First-principles data

## InGaP2 (P3m1), point defect V_In^×, 36-atom cell, from the pure elements
PET-OMat-S (machine-learned potential) results
formation energy E_f: 3.65 eV

## MoPO5 (P4/n), point defect P_Mo^×, 28-atom cell, from the pure elements
DFT-r2SCAN results
remark: doubtful: it includes the strain energy of another functional's geometry
formation energy E_f: 2.63 eV